Calculated properties

When monoclinic NbTi3Si4 (No. 6) is calculated with DFT-PBE, the average distance from the Nb site to its 7 nearest neighbors is 2.654 angstrom.
We ran DFT-PBEsol on monoclinic NbZrTi2Si4 (No. 6) and found that its average distance from the Nb site to its 7 nearest neighbors is 2.650 angstrom.
When monoclinic Hf2Nb2Si3Ge (No. 6) is calculated with DFT-PBEsol, the average distance from the Nb site to its 7 nearest neighbors is 2.705 angstrom.
We ran DFT-PBE on monoclinic ZrNb3Si4 (No. 6) and found that its average distance from the Nb site to its 7 nearest neighbors is 2.682 angstrom.
When monoclinic NbZr2TiSi4 (No. 6) is calculated with DFT-PBE, the average distance from the Nb site to its 7 nearest neighbors is 2.676 angstrom.
We ran DFT-PBEsol on Hf2NbTiSi4 (Pm) and found that its average distance from the Nb site to its 7 nearest neighbors is 2.691 angstrom.